Simulation summary

Hg3CdTe4 (R3m, no. 160)
functional: r²SCAN+D3(BJ)
calculated gap between the highest occupied and lowest unoccupied levels: 0.000 eV

Al3Ga4ZnCa2 (P-4m2, no. 115), neutral Ga vacancy (site 3 of 3), 30-atom cell, from the pure elements
functional: DFT (r2SCAN)
energy of formation: 1.60 eV

Ru6WV (P-6m2, no. 187), neutral vanadium antisite on the Ru site (site 1 of 2), 24-atom cell
functional: DFT (r2SCAN)
electronic DOS in a window of about ±0.4 eV centered on the Fermi energy: 0.965 states/eV per atom

InNa4Br5(1 0 0) slab (I4/m, no. 87), 9.6 Å film
functional: sX-LDA
calculated minimum vertical band gap: 3.609 eV

InCdPSe(11-20) slab (R3m, no. 160), 10.5 Å film
functional: r²SCAN+D4
surface energy: 0.63 J m-2

Au4YMg2Sr (R-3m, no. 166), neutral Au antisite on the Mg site, 32-atom cell
functional: OFR2
electronic DOS in a window of about ±0.4 eV centered on the Fermi energy: 0.482 states/eV per atom

Cu2NiBa(11-20) slab (R3m, no. 160), 4.2 Å film
functional: DFT-PBEsol
WF: 3.50 eV

CdAg2SiSeTe3(0 1 0) slab (Cm, no. 8), 4.4 Å film
functional: DFT (r2SCAN)
surface energy: 0.30 J m-2

W2Nb (Fd-3m, no. 227), substitutional Y impurity at the Nb site, 1 in 8
functional: DFT (r2SCAN)
electronic DOS in a window of about ±0.4 eV centered on the Fermi energy: 0.740 states/eV per atom

cadmium bromide (CdBr2) (C2/m, no. 12)
functional: rVV10
remark: doubtful: it relaxed to a cell whose proportions differ from the given one's by over 8%
V/N: 29.5 Å³ per atom

4Hb-TaS2 (P63/mmc)
functional: v2-sregTM
electronic DOS in a window of about ±0.4 eV centered on the Fermi energy: 0.518 states/eV per atom

AlGa3Ge4Se4 (Pm)
functional: r²SCAN+D3(BJ)
compression modulus: 37 GPa

Cu2Co4Nb3Ta3 (I4/mmm, no. 139)
functional: AM05
remark: doubtful: it includes the strain energy of another functional's geometry
ΔEf: -0.03 eV/atom

Li2AgAsTe4 (I-42m, no. 121)
functional: TM
remark: doubtful: it includes the strain energy of another functional's geometry
ΔEf: -0.26 eV/atom

Al5In2P2As5 (Cm, no. 8), neutral Al vacancy (site 1 of 5), 42-atom cell
functional: DFT (r2SCAN)
mean outward NN displacement Δr around the defect: -0.146 angstrom
maximum host-atom displacement: 0.351 angstrom

chalcopyrite copper aluminum diselenide (I-42d, no. 122), substitutional Mn impurity at the Al site, 1 in 8
functional: DFT (r2SCAN)
cell parameter a: 5.588 angstrom
cell length c: 11.13 angstrom
⟨dNN⟩ (dopant site, 4-fold coordination): 2.483 angstrom
atomic volume change ΔΩ/Ω0: 0.543 %